First-principles data

r2SCAN run on MgSe₂Zn(100) slab [No. 31], 6.1 Å thin film finished: electron affinity = 3.22 eV
HSE06 run on CaLa₂O₆Zr(11-20) slab [No. 148], 6.0 Å thin film finished: computed smallest direct gap = 4.603 eV
HSE06 run on Pd₅Sn(10-10) slab [No. 155], 4.2 Å thin film (remark: doubtful: it includes the strain energy of another functional's geometry) finished: surface energy = 1.45 J/m²
PET-OMAD-S (machine-learned potential) run on La2InGe2 [P4/mbm], Hg substituting for In, 1 in 6 (remark: doubtful: the cell isn't fully relaxed) finished: substitution energy = -0.03 eV
LDA run on NbO₄Ti(100) slab [No. 51], 3.9 Å thin film finished: computed band gap = 0.00 eV
r2SCAN run on AgCoF₄(010) slab [No. 65], 3.6 Å thin film (remark: not the ground state) finished: net moment = 0.67 μB per atom
r2SCAN run on In₂LaMgPd₄(11-20) slab [No. 166], 9.1 Å thin film finished: surface energy = 1.10 J/m²
r2SCAN run on ZrNb2MoN4 [P3m1], neutral N interstitial, 32-atom cell finished: largest shift of a host atom = 0.650 Å